We ran r²SCAN+rVV10 on the ligand transfer F* + AlCl(CH3)2 → CH3* + AlFCl(CH3), which hands CH3 to a top Hf atom (originally bonded to 6 F) on amorphous HfF4 (a-HfF4) (1.39 nm² cell) (remark: one site of one small amorphous model) and found that its Bader charge of the reacting F atom at the transition state is -0.85 e, its Bader charge of the reacting Hf atom at the transition state is 2.79 e, its Bader charge of the reacting Al atom at the transition state is 2.48 e and its Bader charge of the reacting C atom at the transition state is -0.69 e. We ran r²SCAN+rVV10 on the ligand transfer F* + SiHCl(CH3)2 → Cl* + SiHF(CH3)2, which hands Cl to a top Ga atom (originally bonded to 5 F) on amorphous GaF3 (a-GaF3) (1.39 nm² cell) (remark: one site of one small amorphous model) and found that its Bader charge of the reacting F atom at the transition state is -0.80 e, its Bader charge of the reacting Ga atom at the transition state is 2.13 e, its Bader charge of the reacting Si atom at the transition state is 2.90 e and its Bader charge of the reacting Cl atom at the transition state is -0.61 e. When the etch step *Pd + *F → PdF(g) (the Pd is an adatom, and takes F from the terrace) on F-covered Pd(111) (1.0 F atoms per nm² on the terrace) (1.05 nm² cell) is calculated with r²SCAN+rVV10 (remark: r2SCAN+rVV10's magnetism here may be an artefact), the Bader charge of the reacting F atom at the transition state is -0.67 e.